{"formula": "H_i near the a-Al2O3/a-Si3N4 interface", "case": "1.1 Å from interface 2 in a-Si3N4, bonded to 1 O for q = +1 and to 1 Al + 1 Si for q = -1", "xc": "TASK", "remark": "one site in one model; a metastable level in HSE06; the same calculation in HSE06 missed its lab check", "(0/-1) charge transition level above the VBM of amorphous Si3N4 [eV]": 0.62}